Calculated properties

Compound  Functional  Remark  Reaction energy relative to isolated adsorbed species, without coadsorbate interactions [eV]
elementary step HCOOH* + O* → HCOO* + OH* on Ru(10-15)  rev-vdW-DF2  not checked against measurements  -0.86
the reaction Mo(cyclo[C(CH2)CHCHCHCHCH])* → Mo* + cyclo[C(CH2)CHCHCHCHCH]* on Mo(110)  optB88-vdW//rev-vdW-DF2  this method puts whole depositions too far uphill  -0.09